| compound | case | method | remark | net s spin on the atom (in its PAW sphere) [electrons] | net p spin on the atom (in its PAW sphere) [electrons] | net d spin on the atom (in its PAW sphere) [electrons] |
|---|---|---|---|---|---|---|
| amorphous InGaZnO4 | Zn atom (neighbours O at 1.91, 2.03, 2.03 and 2.10 Å; H at 1.78 Å; nearest metal Zn at 2.93 Å; 1.78 Å from the defect) at interstitial H (charge 0; as H on metal; nearest metals Zn at 1.8 Å, Zn at 2.7 Å, Ga at 3.0 Å, Ga at 3.3 Å and Ga at 3.3 Å) | HSE06 on r²SCAN geometries | a learned potential made the glass; this form is never the stable one in HSE06 | -0.004 | 0.015 | 0.057 |